Simulation summary

| Crystal | Space group | Case | Functional | Remark | Result |
|---|---|---|---|---|---|
| α-cristobalite SiO2(101) with 4.9 single silanols per nm² | - | band of the skeletal bend at C bonded to three C and Ru (2 modes per cell) at the reacting site before the step O-Ru(EtCp)* + N2H4 → O-Ru(NHNH2)* + EtCpH (earlier: Ru(EtCp)(dmpd) binds at O-H and loses dmpd as Hdmpd; dmpd = 2,4-dimethylpentadienyl), 1.6 nm² cell | PBEsol | not checked against measurements; another conformer than in r2SCAN+rVV10; rough, from few k-points | per-cell infrared absorption intensity summed over x and y in the surface plane 5.3 km/mol |
| one F atom on free-standing graphene with a 21.8° tilt boundary of pentagons and heptagons | - | at the transition state for passing through | r2SCAN+rVV10 | bonds of the sheet break open | total magnetic moment 0.00 Bohr magnetons |
| additional cobalt atom in the amorphous HfAl₂O₅ matrix | - | EF halfway between the valence and conduction band edges | DD-PBE0 on r2SCAN geometries | not checked against measurements; a learned potential made the glass | preferred charge state 2 e |
| amorphous In-Ga-Zn oxide (In:Ga:Zn = 1:2:1) | - | Zn atom (with a share of the trapped electrons; neighbours O at 1.92, 2.07 and 2.34 Å; nearest metal In at 2.53 Å; 4.04 Å from the defect) at interstitial H (charge -1; as a hydroxyl; nearest metals Zn at 2.3 Å, Zn at 2.4 Å, Ga at 2.6 Å, Zn at 2.8 Å and Ga at 3.1 Å) | r2SCAN | such values missed their lab check; a learned potential made the glass; metals trap two of the electrons, and in HSE06 such forms are almost never as stable as charge +1 | C_Q(⁶⁷Zn) 30.1 MHz; η (EFG) 0.85 |
| AlCl_ad on the RhAl(110) facet terminated by both Al and Rh and already bearing Cl adatoms at an areal density of 5.9 nm⁻² | - | slab cell with a surface area of 1.01 nm² | rev-vdW-DF2 | an adsorbed state may be short-lived | Bader charge on the adsorbate (net) 0.96 e; adsorption-induced work function change 0.09 eV; highest adsorbate normal-mode frequency (harmonic approximation) 562 1/cm |
| alpha-aluminum oxide | - | Cl_{O}-F_{O} associate, lowest formation energy configuration for each q | r2SCAN | the pair may not be bound; not checked against measurements | lowest of the three principal elastic dipole components, charge +2, Fermi level pinned to the VBM (positive = lattice dilation) 13.0 eV; middle principal elastic dipole moment at charge +2, Fermi level at VBM (sign convention: positive expands the crystal) 18.8 eV; highest principal component of the elastic dipole tensor, P_max (charge state +2, Fermi level at the valence band maximum, positive for expansion of the host) 41.9 eV |
| amorphous In-Ga-Zn-O (In:Ga:Zn = 10:1:1) | - | O atom (bonded to 3 In and 1 Zn; 2.79 Å from the defect) at an O vacancy holding one H (charge +1; as H on metal; the missing O was bonded to 4 In; nearest metals In at 2.0 Å, In at 2.5 Å, In at 2.6 Å, In at 3.4 Å and In at 4.2 Å) | r2SCAN | such values missed their lab check; a learned potential made the glass | ¹⁷O quadrupole coupling constant (C_Q) 2.61 MHz; η (EFG) 0.87 |
| reaction AlH(N(CH3)2)2* → Al(N(CH3)2)2* + H* on Al-terminated D023-ZrAl3(110) | - | - | RPBE//rev-vdW-DF2 | this method puts whole depositions too far uphill | energy change of the surface reaction, each species adsorbed on its own 0.14 eV |
| uncovered (111) face of CoSi₂ with a terminal silicon–cobalt–silicon trilayer | - | surface Co atom (bonded to 7 Si, and to I of the adsorbate; 0.5 Å below the adsorbate-free surface's top heavy atom) beside reacted HfI4 (split into HfI3 (on Co and Si) and I (on Co and Si)), adsorbate coverage of 0.91 per nm² | r2SCAN+rVV10 | other products may be lower | distance from Co to its nearest bonded Si neighbour 2.27 angstrom; longest Co–Si bond length 2.36 angstrom; substrate–adsorbate bond distance d(Co–I) 2.66 angstrom |
| InSb (F-43m) with Se replacing 3.12% of the Sb atoms (4.5×10²⁰ cm⁻³) | - | ordered doping with neutral centers, lattice parameters constrained to undoped r2SCAN+rVV10 values, excluding spin-orbit coupling | TASK on r2SCAN geometries | the same calculation in HSE06 missed its lab check; the sampled k-points may miss some valleys | blue shift of the absorption edge of the undoped host at the same electron concentration in jellium 1.076 eV; optical mass m_opt with the donors replaced by host atoms and jellium at the same free-electron count 0.191 mₑ; unscreened plasma energy ħω_p of the undoped host at the same electron density in jellium 1.80 eV |
| clean Rh(111) surface after uptake of 12.1 O atoms/nm² | - | reaction H2O(g) → O(surface) + H2(g), 0.75 nm² slab cell | rev-vdW-DF2//r2SCAN+rVV10 | r2SCAN+rVV10 missed its lab check; a rebuilt layer, which a real surface needn't reach; r2SCAN+rVV10's magnetism here may be an artefact | mean reaction energy between zero coverage and this coverage 0.79 eV |
| the gas-phase dissociative electron attachment e⁻ + CoCp(CO)(CNMe) → CoCp(CO)⁻ + CNMe | - | CNMe: methyl isocyanide | B2GP-PLYP-D3(BJ)//ωB97X-D3(BJ) | not checked against measurements; the double hybrid and the other functionals disagree | 0 K thermochemical limit for the reaction 2.14 eV |
| SiIOCH₃* dissociation to SiOCH₃* + I* over Si-terminated HfSi(210) (lattice constants b < c < a) | - | - | rev-vdW-DF2 | this method missed its lab check | ETS − EIS, with the adsorbed reactant as initial state 0.10 eV |
| interstitial hydrogen in amorphous indium tungsten oxide (In:W = 5:1) | - | - | r2SCAN + transition-state theory | a learned potential made the glass; the activation energy is too high, to judge by measurements on In-Ga-Zn oxides | σ(Ea) of the defect diffusivity across samples, q = +1, T = 100–400 °C 0.22 eV |
| a-HfAl₂O₅ | - | one H2 molecule, deepest energy well in a single cell, centered 2.29 Å from the closest atom of the undisturbed matrix, with a closest contact of 2.01 Å between H and O | rev-vdW-DF2 on r2SCAN+rVV10 geometries | not checked against measurements; a learned potential made the glass; for the intact gas, which may also react with the glass | solution energy (relative to the free gas, negative if bound) 0.41 eV |
| molybdenum phosphide (MoP) | #187 | cleavage along the (101̄0) plane, WC structure, interlayer spacing of 1.87 Å at the cleavage plane before separation, one face P-terminated and the other Mo-terminated | r2SCAN | r2SCAN probably overstates the clean faces' magnetism | decohesion energy without relaxation at a separation of 0.15 Å beyond the equilibrium interplanar spacing 0.180 J/m^2; decohesion energy without relaxation at a separation of 0.3 Å beyond the equilibrium interplanar spacing 0.609 J/m^2; decohesion energy without relaxation at a separation of 0.45 Å beyond the equilibrium interplanar spacing 1.160 J/m^2; decohesion energy without relaxation at a separation of 0.54 Å beyond the equilibrium interplanar spacing 1.511 J/m^2; decohesion energy without relaxation at a separation of 0.6 Å beyond the equilibrium interplanar spacing 1.745 J/m^2; decohesion energy without relaxation at a separation of 0.8 Å beyond the equilibrium interplanar spacing 2.496 J/m^2 |
| cadmium telluride (CdTe) | - | Re_{Cd} defect, charge +1, atom: Te with 1 Re at 2.60 Å and 3 Cd at 2.93 Å, 2.6 Å from the defect | PBEsol ΔSCF on r2SCAN geometries | such values missed their lab check, which had only other elements | Te 3d BE shift vs. pristine crystal 0.52 eV |
| fluorinated hexagonal La₂O₃(0001) with F in a reconstructed form, loaded with 6.7 HF molecules per nm² | - | reaction HF(g) → HF(surface, split or whole), 1.20 nm² slab cell | rev-vdW-DF2//r2SCAN+rVV10 | not checked against measurements; a rebuilt layer, which a real surface needn't reach | mean reaction energy between zero coverage and this coverage -1.52 eV; mean reaction energy between 5.0 nm⁻² and this coverage -1.53 eV |
| TiAl3 | I4/mmm | I migration by the interstitial mechanism, at rest I takes a site of Al and pushes that atom out | r2SCAN+rVV10 on rescaled r2SCAN geometries | not checked against measurements; the lowest interstitial has a host atom off its site, which may take a high barrier to reach; a lower, broken-up form of the interstitial isn't counted; the small cell strains the saddle, raising its energy; a lower path may have been missed; reaching this path from the most stable site may cost more | 3D migration energy barrier Em without zero-point correction 2.41 eV; energy barrier to diffusion in 3D with zero-point vibrational energy from r2SCAN 2.40 eV |
| zinc-blende GaAs | F-43m | Be on Ga's site next to O on As's site, charge -1, spin 1/2, about Cs symmetry, nucleus: Ga with 4 As at 2.44 to 2.46 Å, 4.06 Å from the atom with the most spin | DD-PBE0 on HSE06 geometries | this charge is never the stable one; the isotropic part lacks core polarization | Fermi contact term for ⁶⁹Ga 116 MHz; axial hyperfine coupling constant b of ⁶⁹Ga (with A∥ = a + 2b) 5.98 MHz |
| antimony-doped Si₃Ge (P-4m2) containing 3.8×10²⁰ cm⁻³ of substitutional Sb_Si (1.04% of that sublattice) | - | ordered alloy, charge-neutral dopants repeated periodically, Si_2Ge_2-coordinated site, cell at the pristine-host r2SCAN lattice, site symmetry mm2 (C2v), spin-orbit omitted | HSE06 on r2SCAN geometries | not checked against measurements; another form is close in energy, and other methods may prefer it | Fermi-surface band velocity as a fraction of the undoped band's, corrected for folding by the dopant superlattice 1; unfolded spectral weight at the Fermi wave vector kF 98 %; Sb-derived fraction of the band at the Fermi level EF 2.6 %; percentage contribution of the replaced atom to the undoped band at the Fermi level 0.7 % |
| an extra Ni atom in amorphous SrTiO3 | - | charge 0, mean over cells' lowest sites | r2SCAN | a learned potential made the glass | QB(Ni) 0.20 e; net spin moment 0.0 Bohr magnetons |
| amorphous In-Ga-Zn-O (In:Ga:Zn = 3:2:1) | - | O atom (neighbours Ga at 1.91 Å (which has 5 O), In at 2.12 Å (6 O), In at 2.22 Å (6 O), In at 2.45 Å (6 O)), quenched, defect-free, sample ID 7, 1 eV broadening applied, energy calibrant: measured ZnO peak | r2SCAN with half a core hole | such values missed their lab check; a learned potential made the glass | leading-edge position of the O K-edge XAS at σ_abs = 0.25 Mb 531.33 eV; normalized first moment of the O K-edge XAS spectrum over 528–548 eV 538.96 eV; O K-edge XAS peak position (1st of 4 peaks) 533.0 eV; E_peak (O K-edge XAS, 2nd of 4 peaks) 536.0 eV; position of the 3rd of 4 oxygen K-edge X-ray absorption peaks 537.5 eV; position of the 4th of 4 absorption peaks at the O K edge 539.3 eV |
| an O vacancy near the interface of monoclinic HfO2(001) on amorphous SiO2 | - | 1.5 Å into the monoclinic HfO2 from interface 1, at a site bonded to 3 Hf | HISS | one site in one model; a lower state of another sort isn't counted; the same calculation in HSE06 missed its lab check | height of the +2/+1 charge-state transition level above the valence band maximum of monoclinic HfO₂ 3.93 eV |
| amorphous ternary oxide containing indium and gallium in a mole ratio of 3 to 1 | - | O atom (bonded to 2 In and 1 Ga; 3.07 Å from the defect) at interstitial H (charge -1; as H on metal; nearest metals In at 1.9 Å, In at 2.0 Å, Ga at 2.7 Å, In at 3.2 Å and In at 3.2 Å) | HSE06 on r2SCAN geometries | such values missed their lab check; a learned potential made the glass; usually not the lowest form at this charge; includes a lasting rearrangement of the glass | ¹⁷O quadrupole coupling constant (C_Q) 6.13 MHz |
| short-circuited W(110)/Pca2_1-HfO₂(001)/W(110) heterostructure | - | 8 cation planes thick, bcc W strained to fit the film, abrupt single-domain model, polarization counted from cubic fluorite, polarized from bottom to top, with one O moved from the film's outermost layer into the electrode at the bottom interface, one per 79 Å², neutral cell | PBEsol with a finer k-mesh on r2SCAN+rVV10 geometries | the same calculation in r2SCAN+rVV10 missed its lab check | O transfer energy from the film into the electrode 3.27 eV |
| W_Sn-doped Zn₂SnO₄ (P₄₁₂₂) at 25% site fraction, 3.1×10²¹ W/cm³ | - | non-SOC calculation, ordered array of neutral impurities, host at its undoped r2SCAN lattice constants | LAK on r2SCAN geometries | the same calculation in HSE06 missed its lab check; dopant states pin the Fermi level, so the carrier count is an estimate | EF − EV 2.763 eV; optical band gap widening 0.489 eV |
| Hf₀.₅Zr₀.₅O₂:Ba (Pca2₁, 6.25% cation-site substitution, 3.12% of O sites vacant for charge balance) | - | biaxially strained (0%) (111) film, one Hf₁₅Zr₁₅Ba₂O₆₂ special quasi-random supercell, monodomain state, direction 1 the long axis and direction 3 the polar axis, with P measured from fluorite | LDA | not checked against measurements | C44 86 GPa; C55 84 GPa; C66 108 GPa |
| MgZn7Se8 | F-43m | interstitial C, an ordered alloy, with the pure elements as reservoirs | HSE06 | a lower state may be missing; not checked against measurements | E_form at the VBM (q = -1) 7.72 eV; E_form at the VBM (q = -2) 10.22 eV |
| non-polar orthorhombic (Pbcn) Hf0.5Zr0.5O2 with Ta on 12.5% of the cation sites and N on 6.25% of the anion sites | - | stress-free, one quasi-random Hf14Zr14Ta4O60N4 cell | PBEsol | not checked against measurements | relative energy with respect to the ferroelectric Pca2_1 phase 76.4 meV per formula unit |
| argutite (germania) | - | Si_{Ge}-Si_{Ge} associate, charge state 0 | r2SCAN | such values missed their lab check | initial-state O 1s core-level shift ΔEB with respect to the perfect crystal for the atom at 0.7 Å from the defect centre -0.18 eV; average initial-state O 1s core-level shift (CLS, binding-energy scale) from pristine bulk for 2 atoms in the shell 2.1 Å from the defect center, lower in value of the shell's 2 environments -0.09 eV; initial-state ΔEB(O 1s) w.r.t. perfect crystal (one atom at r = 2.1 Å from defect center, higher-valued of 2 site types at this r) -0.03 eV; initial-state EB(defective) − EB(pristine) for O 1s, averaged over 2 atoms 2.5 Å from the defect center -0.10 eV; initial-state EB(defective) − EB(pristine) for Ge 2p, averaged over 2 atoms 2.6 Å from the defect center 0.05 eV; initial-state EB(defective) − EB(pristine) for O 1s, averaged over 3 atoms 2.8 Å from the defect center -0.06 eV |
| MFM capacitor at 0 V (ferroelectric: tetragonal P4mm PbTiO₃ (001), both electrodes: Pt (001)) | - | PbO-terminated, 17 cation planes thick, fcc Pt electrodes lattice-matched to the film, sharp monodomain model, top interface's terminal cations fully replaced by Ba | PBEsol on r2SCAN+rVV10 geometries | not checked against measurements; carriers spilled into the film in r2SCAN+rVV10, so barriers and fields reflect a pinned band edge, not the interface | difference in average electron barrier height of the two interfaces (polarization up minus down) -0.60 eV |